NaBaTeF in P4/nmm by GW (G₀W₀@HSE06) → theoretical smallest valence-to-conduction band gap at the same k-point 4.483 eV
ZnSiPSb in Cc, +0.75% biaxial strain in the (001) plane by PBEsol+D3(BJ) → strain-induced change in total energy 0.836 meV atom⁻¹, average in-plane stress (tensile positive) 0.799 GPa
Ca2IrGaN in P4/mmm by MACE-MPA-0 (machine-learned potential) → V/N 20 Å³/atom
KRhF6 in R-3 by DFT-PBEsol → lowest ω_opt(Γ) (< 0 if imaginary) 45.09 cm^-1
SrBi2SnO6 in R3, at 4 GPa by DFT-r2SCAN → V/N 15 Å³/atom
CuAu-I-type MnNi by DFT-HSE06 (remark: without LO-TO splitting) → highest phonon wavenumber at q = 0 (without LO–TO splitting) 256 cm^-1
Sr3Ag2Mg2P4 in P-3m1 by DFT-PBEsol → theoretical bandgap 0.2 eV
SnGeSi4 in I-4m2, -1.5% biaxial strain in the (001) plane by GFN1-xTB (tight binding) → V/N 23 Å³/atom
La2NiSb in Amm2 by MACE-MPA-0 (machine-learned potential) (remark: without LO-TO splitting) → highest phonon wavenumber at q = 0 (without LO–TO splitting) 134 cm^-1
MgPb4Se2Te3 in R3m by DFT-r2SCAN → electron effective mass 0.60 m_e
tetrataenite (NiFe) by EAM (force field) → lowest ω_opt(Γ) (< 0 if imaginary) 376.3 cm^-1
AlB2PAs2 in Imm2, at 15 GPa by PET-MAD-S 1.6 (machine-learned potential) → V/N 14 Å³/atom